crystal; space group; case; method; calculated energy gap between occupied and unoccupied states [eV]
In2Al2N3P; Cm; S substituting for N (next to 2 Al), 1 in 12; RPBE; 0.000